First-principles data

Q: What does r2SCAN+rVV10 give for the P21/c monoclinic phase of HfO<sub>2</sub> with Yb dopants at 18.8% of cation sites and charge-neutralizing O vacancies at 4.69% of sites (cell and ions relaxed to zero stress, single Hf<sub>26</sub>Yb<sub>6</sub>O<sub>61</sub> SQS cell)?
A: The mean Born effective charge of Yb is 3.81 e, the mean Born effective charge of Hf is 5.03 e and the mean Born effective charge of O is -2.52 e.

Task: estimate the LAK on r2SCAN geometries result for an O atom (bonded to 2 In and 2 Zn at 1.95 to 2.40 Å) in In-Ga-Zn oxide (amorphous, 1:1:4 metal atomic ratio) (sample 3, generated by quenching, no defect introduced) (remark: such values missed their lab check; a learned potential made the glass).
Answer: quadrupole coupling C_Q of ¹⁷O -3.18 MHz

Q: What does r2SCAN+rVV10//rev-vdW-DF2 give for solid Ga(hfac)3 (hypothetical P21/c molecular crystal with 4 formula units in the primitive cell, packing taken from the Cr analog) (remark: the same calculation in rev-vdW-DF2 missed its lab check on differences between like compounds; melting and decomposition are ignored; a very soft mode may overstate the entropy and pressure)?
A: The log10 of the vapor pressure in Pa (0 °C) is -7.3, the log10 of the vapor pressure in Pa (25 °C) is -4.9, the log10 of the vapor pressure in Pa (50 °C) is -2.8, the log10 of the vapor pressure in Pa (100 °C) is 0.4 and the sublimation temperature at a vapor pressure of 1 Torr is 406 K.

Q: What does DFT-r2SCAN give for the Sc adatom on Al/Sc-terminated L12 Al3Sc(100) (ideal cut, lowest-energy termination) (remark: this method missed its lab check on pure metals' adatoms; uses lower magnetic states in which it wasn't relaxed)?
A: The migration barrier is 0.33 eV and the activation energy of diffusion, formation plus migration (stoichiometric crystal at 300 °C) is 2.92 eV.

Task: estimate the DFT-r2SCAN result for H<sub>i</sub>–Ca<sub>Hf</sub> in baddeleyite-type hafnia (charge -1, C1 symmetry, local vibrational mode: the 2nd highest of 3, a bend or wag of H across its bond to O).
Answer: share of the mode's kinetic energy (on the defect's H) 0.97

Task: estimate the scalar-relativistic LDA result for a neutral I atom interacting with a neutral Au atom in vacuum (ΔE = E<sub>pair</sub> − ΣE_atom, lowest electronic state identified) (remark: not checked against measurements).
Answer: interaction energy (1.5 Å apart) 33.70 eV, interaction energy (1.6 Å apart) 20.23 eV, interaction energy (1.8 Å apart) 5.642 eV, interaction energy (2 Å apart) -0.468 eV, interaction energy (2.2 Å apart) -2.771 eV and interaction energy (2.4 Å apart) -3.372 eV

Task: estimate the harmonic transition-state theory on r2SCAN+rVV10//rev-vdW-DF2 result for the elementary step SiHCH3* + * → SiCH3* + H* on TaSi2(10-12) with Si termination (remark: the same calculation in rev-vdW-DF2 missed its lab check on barriers; the surface itself rearranges).
Answer: log10 of the forward rate constant in s⁻¹ (200 °C) 12.6, log10 of the forward rate constant in s⁻¹ (300 °C) 12.7 and log10 of the forward rate constant in s⁻¹ (400 °C) 12.7

Task: estimate the DFT-r2SCAN result for P<sub>Al</sub> in α-aluminum oxide (ground-state structure at each charge state q) (remark: the supercell may bias an open shell's anisotropy; not checked against measurements).
Answer: lowest principal value of the elastic dipole (positive if it expands the crystal) (charge -1, Fermi level at the valence band top) 8.7 eV, middle principal value of the elastic dipole (positive if it expands the crystal) (charge -1, Fermi level at the valence band top) 21.4 eV and highest principal value of the elastic dipole (positive if it expands the crystal) (charge -1, Fermi level at the valence band top) 21.4 eV

Q: What does PBE0-D3(BJ)//ωB97X-D3(BJ) give for the gas-phase dissociative electron attachment e⁻ + ZrCl3(SMe) → ZrCl2(SMe)⁻ (rearranged) + Cl (remark: not checked against measurements; a ground state's spin is unsure)?
A: The thermochemical threshold energy at 0 K is 3.60 eV.

Task: estimate the transition-state theory on optB88-vdW//r2SCAN+rVV10 result for the reaction CoCp2 → Co(C5H5)* + C5H5* (CoCp2 = bis(cyclopentadienyl)cobalt) at a full inhibitor layer of butanethiol (bound by BuSH → C4H9S* + ½ H2; 6.1 per nm²) on bare (111) face of copper (in-plane cell area 1.48 nm², pressure of the gas 10 Pa) (remark: not checked against measurements; a surface atom is drawn up, over an unknown barrier; from a constrained structure, not a true saddle; the final products' energy is unknown; with estimated vibrations).
Answer: log10 of the net rate per site in s⁻¹, ignoring competing reactions (150 °C) -30.6, log10 of the net rate per site in s⁻¹, ignoring competing reactions (250 °C) -24.7 and log10 of the net rate per site in s⁻¹, ignoring competing reactions (350 °C) -20.7

Task: estimate the r2SCAN+rVV10 result for Mo(CO)6 adsorbed on a full inhibitor layer of bis(dimethylamino)dimethylsilane (bound by SiMe2(NMe2)2 + H* → SiC4H12N* + C2H7N; 2.1 per nm²), less one molecule per cell, on a-SiO<sub>2</sub> with an OH site density of 4.1 sites/nm² (1.45 nm² surface unit cell) (remark: one patch of a glass that a learned potential made; the reference layer relaxed to a lower form; the slab has a lower form).
Answer: shortest distance from the molecule's O to the surface's Si 3.22 Å, height of the precursor's Mo above the undisturbed layer's top heavy atom -0.1 Å and net Bader charge of the adsorbed molecule -0.02 e

Task: estimate the rev-vdW-DF2//r2SCAN+rVV10 result for HCl on C(100)-(2×1):H with one H per dimer carbon (molecular adsorption, coverage 0.99 nm⁻²) (remark: not checked against measurements).
Answer: adsorption energy (negative if bound) -0.14 eV